DFT results

Formula, Case, Method, N···H separation in the bond undergoing cleavage [angstrom], Order of the breaking nitrogen-hydrogen bond from Mayer analysis, Mo-N distance (forming bond) [angstrom], Mayer bond index for the forming Mo-N bond, Mo-H distance (forming bond) [angstrom], Mayer bond index for the forming Mo-H bond
transition state for the oxidative addition reaction Mo(CH2CHCHCH2)2 + NH3 → MoH(CH2CHCHCH2)2(NH2) in the gas phase, triplet channel, ωB97X-D3(BJ), 1.62, 0.31, 2.12, 0.55, 1.75, 0.56